r²SCAN+rVV10 predicts that one Ti atom on free-standing monolayer GaSe with one Se vacancy in the upper face (where it lands from below) has a Ti Bader charge of 1.29 e, a Hirshfeld atomic spin moment, Ti of 1.30 Bohr magnetons, a total spin moment of the cell of 2 Bohr magnetons, a d_min(Ti–Se) of 2.48 angstrom and a d_min(Ti–Ga) of 2.49 angstrom.

r²SCAN on r²SCAN+rVV10 geometries predicts that a Ti atom (bonded to 4 Cl, and to Rh of the surface) of intact adsorbed TiCl4 on bare Rh(111) slab (surface coverage 1.01 nm⁻²) has a Bader charge on Ti in the ground state of 1.70 e, a Bader charge of Ti with the core hole (hole charge included) of 1.36 e and a screening electrons gained by the adsorbate with the core hole (Bader count, which overstates charge transfer) of 1.19.

r2SCAN gives a Ti atom (bonded to 5 N at 2.04 to 2.14 Å; in the electrode's outer plane) in a stack of amorphous ZrO2 capacitor with TiN(001) electrodes (remark: one small model of the interface; the stack has a lower, rebuilt form) a Bader charge on Ti in the ground state of 1.69 e.

r2SCAN predicts that a Ti atom (bonded to 1 H at 1.92 Å and 5 N at 2.01 to 2.14 Å; bonded to the added H; in the electrode's outer plane) at H on O's site (1.8 Å into the monoclinic HfO2(010) from the electrode's outer plane) in a stack of TiN(001)–monoclinic HfO2(010)–TiN(001) sandwich structure (remark: one small model of the interface; the stack has a lower, rebuilt form) has a Bader charge on Ti in the ground state of 1.77 e.

r²SCAN on r²SCAN+rVV10 geometries predicts that a surface Ti atom (bonded to H and 8 Si, and to C and Al of the adsorbate; 0.1 Å above the adsorbate-free surface's top heavy atom) beside intact adsorbed AlMe3 on bare (001) surface of C54-TiSi2 (surface coverage 0.64 nm⁻²) (remark: the thin slab distorts; the surface is metastable, as it has a lower form; a bond of the surface opens) has a Bader charge on Ti in the ground state of 1.30 e and a Bader charge of Ti with the core hole (hole charge included) of 0.91 e.

r2SCAN predicts that Ti on Al's site in NiAl (space group Pm-3m) has a net Bader charge of titanium of 1.41 e, a Ti magnetic moment of 0.0 Bohr magnetons, a relaxation volume ΔV_rel of 3.5 Å³, a d_min(Ti-Ni) of 2.48 angstrom and a d_min(Ti-Al) of 2.88 angstrom.

r2SCAN predicts that substitutional Ti in Cu (space group Fm-3m) has a net Bader charge of titanium of 1.41 e, a Ti magnetic moment of 0.0 Bohr magnetons, a relaxation volume ΔV_rel of 5.2 Å³ and a d_min(Ti-Cu) of 2.57 angstrom.

r²SCAN on r²SCAN+rVV10 geometries predicts that a Ti atom (bonded to 4 N, and to Ir of the surface) of intact adsorbed Ti(NMe2)4 on bare Ir(111) (coverage 0.98 per nm²) has a Bader charge on Ti in the ground state of 1.93 e, a Bader charge of Ti with the core hole (hole charge included) of 1.59 e and a screening electrons gained by the adsorbate with the core hole (Bader count, which overstates charge transfer) of 1.03.

r²SCAN on r²SCAN+rVV10 geometries gives a Ti atom (in C4H13N2OTi; bonded to 2 N and O, and to 2 O of the surface) of the adsorbed product of the step O-Ti(NMe2)3* + H2O → O-Ti(NMe2)2(OH)* + HNMe2 (earlier: Ti(NMe2)4 binds at O-H and loses NMe2 as HNMe2) on hydroxylated anatase TiO2(001), with 4.7 terminal OH per nm² (coverage 0.78 per nm²) (remark: the real surface's full reconstruction is left out; the product may have lower forms) a Bader charge on Ti in the ground state of 2.15 e, a Bader charge of Ti with the core hole (hole charge included) of 1.91 e and a screening electrons gained by the adsorbate with the core hole (Bader count, which overstates charge transfer) of 0.31.

r2SCAN predicts that an interstitial Ti atom in WN (tungsten nitride) (space group Pm-3m) has a net Bader charge of titanium of 1.81 e, a Ti magnetic moment of 0.0 Bohr magnetons, a relaxation volume ΔV_rel of 7.8 Å³ and a d_min(Ti-N) of 2.07 angstrom.

rev-vdW-DF2 gives Ti adatom on a free-standing 1H-NbS2 monolayer containing a single top-layer S vacancy (adsorption geometry, approach from the underside) a Ti Bader charge of 1.39 e, a Hirshfeld atomic spin moment, Ti of 0.00 Bohr magnetons, a total spin moment of the cell of 0 Bohr magnetons, a d_min(Ti–S) of 2.22 angstrom and a d_min(Ti–Nb) of 2.99 angstrom.

r2SCAN gives vacancy-mediated Ti diffusion in Ta2N (tantalum nitride) (space group P-31m) (substituting for Ta, as a complex with a vacant Ta site) a Q_Bader(Ti), lowest-energy state of 1.34 e, a Ti magnetic moment in the lowest-energy configuration of 0.0 Bohr magnetons, a relaxation volume in the lowest-energy state of -5.7 Å³ and a shortest Ti–N interatomic distance in the most stable configuration of 2.12 angstrom.

r²SCAN on r²SCAN+rVV10 geometries gives a Ti atom (bonded to 4 Cl, and to 4 Al of the surface) of intact adsorbed TiCl4 on bare Al(111) slab (surface coverage 0.91 nm⁻²) a Bader charge on Ti in the ground state of 1.50 e, a Bader charge of Ti with the core hole (hole charge included) of 1.07 e and a screening electrons gained by the adsorbate with the core hole (Bader count, which overstates charge transfer) of 1.31.

r²SCAN on r²SCAN+rVV10 geometries predicts that a Ti atom (in Cl3Ti; bonded to 3 Cl, and to 3 Mo of the surface) of the adsorbed product of the step TiCl4 → TiCl3* + Cl* on bare Mo(110) slab (surface coverage 0.89 nm⁻²) (remark: the product may have lower forms) has a Bader charge on Ti in the ground state of 1.30 e, a Bader charge of Ti with the core hole (hole charge included) of 0.95 e and a screening electrons gained by the adsorbate with the core hole (Bader count, which overstates charge transfer) of 1.27.

r²SCAN on r²SCAN+rVV10 geometries gives a Ti atom (bonded to 4 Cl, and to O of the surface) of intact adsorbed TiCl4 on OH-terminated amorphous HfO2 (6.7 OH nm⁻²) (surface coverage 0.84 nm⁻²) (remark: one small patch, and a learned potential made the glass; a bond of the surface opens) a Bader charge on Ti in the ground state of 2.08 e, a Bader charge of Ti with the core hole (hole charge included) of 1.84 e and a screening electrons gained by the adsorbate with the core hole (Bader count, which overstates charge transfer) of 0.45.

r2SCAN predicts that Ti migration by the vacancy mechanism in ZrN (space group Fm-3m) (on Zr's site, paired with a vacancy of Zr) has a Bader charge on Ti at the saddle point of 1.57 e, a magnetic moment of Ti at the transition state of 0.0 Bohr magnetons, a transition-state relaxation volume of 0.6 Å³, a nearest titanium-nitrogen distance at the transition state of 2.06 angstrom and a nearest titanium-zirconium distance at the transition state of 2.67 angstrom.

r²SCAN+rVV10 predicts that one Ti atom on free-standing pristine monolayer 1H-MoS2, at 2% biaxial tension (where it lands) has a Ti Bader charge of 1.25 e, a Hirshfeld atomic spin moment, Ti of 2.01 Bohr magnetons, a total spin moment of the cell of 4 Bohr magnetons, a d_min(Ti–S) of 2.36 angstrom and a d_min(Ti–Mo) of 2.97 angstrom.

r2SCAN gives a Ti atom (bonded to 6 N at 2.09 to 2.13 Å; 4.2 Å into the electrode from the electrode's outer plane against the amorphous SiO2) in a stack of a-HfO2/a-SiO2 MIM structure (TiN(001) electrodes, added O dose of 1.7 × 10¹⁴ atoms/cm²) (remark: one small model of the interface) a Bader charge on Ti in the ground state of 1.83 e.

r²SCAN on r²SCAN+rVV10 geometries predicts that a surface Ti atom (bonded to 5 N, and to F of the adsorbate; 0.1 Å above the adsorbate-free surface's top heavy atom) beside reacted hexafluoroacetylacetone (enol) (split into C5H2F5O2 (on Ti) and F (on Ti)) on bare TiN(100) (coverage 0.86 per nm²) (remark: other products may be lower) has a Bader charge on Ti in the ground state of 2.04 e and a Bader charge of Ti with the core hole (hole charge included) of 1.68 e.

r²SCAN on r²SCAN+rVV10 geometries gives a Ti atom (in ClTi; bonded to Cl, and to 3 Ru of the surface) of the adsorbed product of the step TiCl2* → TiCl* + Cl* (earlier: TiCl4 dissociates at its bond to Cl, then the fragment gives Cl to the face) on bare Ru(0001) slab (surface coverage 0.99 nm⁻²) (remark: the product may have lower forms) a Bader charge on Ti in the ground state of 1.44 e, a Bader charge of Ti with the core hole (hole charge included) of 1.08 e and a screening electrons gained by the adsorbate with the core hole (Bader count, which overstates charge transfer) of 1.28.

r2SCAN predicts that vacancy-mediated Ti diffusion in W (space group Im-3m) (substituting for W, as a complex with a vacant W site) has a Q_Bader(Ti), lowest-energy state of 1.28 e, a Ti magnetic moment in the lowest-energy configuration of 0.0 Bohr magnetons, a relaxation volume in the lowest-energy state of -5.3 Å³ and a shortest Ti–W interatomic distance in the most stable configuration of 2.75 angstrom.

r²SCAN on r²SCAN+rVV10 geometries gives a Ti atom (bonded to 4 Cl, and to 3 O of the surface) of intact adsorbed TiCl4 on clean α-Al2O3(0001) slab (surface coverage 0.73 nm⁻²) (remark: partly dissociated, with a bond stretched by over 18%; less sure, as electrons probably drifted into a level that the hole pulls down) a Bader charge of Ti with the core hole (hole charge included) of 1.85 e and a screening electrons gained by the adsorbate with the core hole (Bader count, which overstates charge transfer) of 0.70.

r2SCAN predicts that titanium on a rhodium site at an antiphase domain boundary lying on (110) in intermetallic RhAl (space group Pm-3m) (1/2[1-11] shift, after a sideways translation away from the ideal geometry) has a Bader charge of Ti at the site nearest the fault plane of 1.01 e, a nearest-neighbor distance of Ti on the site nearest the fault plane of 2.614 angstrom, a titanium Bader net charge away from the fault (bulk-like site) of 0.86 e, a nearest-neighbor distance of Ti far from the fault of 2.636 angstrom and a relaxation volume at a bulk-like site far from the fault plane of 5.3 Å³.

r²SCAN on r²SCAN+rVV10 geometries gives a Ti atom (in C12H33N4Ti; bonded to 4 N, and to O of the surface) of reacted Ti(NEtMe)4 (turned into C12H33N4Ti (with H from the slab, on O)) on OH-terminated α-cristobalite SiO2(101) bearing 4.9 single Si–OH groups per square nanometer (surface coverage 0.61 nm⁻²) (remark: other products may be lower) a Bader charge on Ti in the ground state of 2.11 e, a Bader charge of Ti with the core hole (hole charge included) of 1.83 e and a screening electrons gained by the adsorbate with the core hole (Bader count, which overstates charge transfer) of 0.19.